DFT results

Ni2CuIn [#47] / SevenNet-0 (machine-learned potential) / formation energy per atom -0.03 eV per atom
ordered CaMgSi1.5Ge1.5 [#6] / LDA (remark: doubtful: it includes the strain energy of another functional's geometry) / formation energy per atom -0.21 eV per atom
Ti4SiC3 [#221] / RPA@r2SCAN / formation energy per atom -0.38 eV per atom
Se4I4BrCl3 [P1] / HSE06+D3(BJ) / formation energy per atom -0.29 eV per atom
Mg3Cd2ZnS6 [#156] / r2SCAN+D3(BJ)-ATM / formation energy per atom -1.30 eV per atom
ordered HgS0.4Te0.6 [#160] / r2SCAN / formation energy per atom -0.17 eV per atom
SrZrO2S [#99] / PBEsol / formation energy per atom -2.91 eV per atom
ScInS2 [#160] / PET-OMat-S (machine-learned potential) / formation energy per atom -1.31 eV per atom
RbCuZnSe2 [#67] / r2SCAN / formation energy per atom -0.83 eV per atom
CoNi3Pd2 [P3m1] / LDA (remark: doubtful: it includes the strain energy of another functional's geometry) / formation energy per atom 0.12 eV per atom
CsCu2VS4 [Ama2] / optB88-vdW (remark: doubtful: it includes the strain energy of another functional's geometry) / formation energy per atom -1.02 eV per atom
Sc2InAl3N6 [#164] / WC (remark: doubtful: it includes the strain energy of another functional's geometry) / formation energy per atom -1.46 eV per atom
Ti4C3 [#65] / vdW-DF2 (remark: doubtful: it includes the strain energy of another functional's geometry) / formation energy per atom -0.83 eV per atom
NbMoSi [Ima2] / PBEsol / formation energy per atom -0.49 eV per atom
KHF2 [#166] / r2SCAN+D4+SOC / formation energy per atom -2.42 eV per atom [observed: KHF2 (I4/mcm): formation enthalpy -927.7 kJ/mol, or -2.404 eV/atom (298.15 K)]
BeZn4SSe4 [#160] / r2SCAN+SOC / formation energy per atom -0.87 eV per atom
CaAl2As2 [#166] / r2SCAN+D4 / formation energy per atom -0.80 eV per atom
ordered HgS0.375Se0.125Te0.5 [#156] / PET-OMat-S (machine-learned potential) / formation energy per atom -0.12 eV per atom
ordered In0.625Ga0.375As [#160] / HSE06 / formation energy per atom -0.37 eV per atom
Cd2GeO4 [#12] / MACE-MPA-0+D3(BJ) (machine-learned potential) / formation energy per atom -1.43 eV per atom
Sr2Mg2HfScAu4 [#21] / LDA / formation energy per atom -0.55 eV per atom
CaAu3Si [I4mm] / LDA / formation energy per atom -0.55 eV per atom
Ge2Sb2Se5 [#160] / rVV10 / formation energy per atom -0.24 eV per atom
ordered KCd0.5Zn0.5P [#187] / PBEsol / formation energy per atom -0.36 eV per atom